Simulation summary

Compound  Case  Method  Remark  Activation barrier relative to the adsorbed reactant [eV]
the reaction Ru(cyclo[CCHCHCHCHCH])(chd)* → Ru(chd)* + cyclo[CCHCHCHCHCH]* on Al-terminated RuAl(100)  chd: 1,3-cyclohexadiene  rev-vdW-DF2  this method missed its lab check; the saddle has no imaginary mode on a rigid slab  0.87
reaction CH₃C(C)C(CH₂)CH₃* → CH₃C(C)C(CH)CH₃* + H* on Ru/Si-terminated CsCl-type RuSi(110)  -  rev-vdW-DF2  this method missed its lab check  0.70